First-principles data

RPBE run on Pt diffusion along the Σ9 (221)[1-10] symmetric tilt grain boundary in fcc Cu (remark: the same calculation in r2SCAN missed its lab check; may depend on the cell's width) finished: barrier to platinum migration by an interstitial or interstitialcy mechanism along [11-4] = 0.84 eV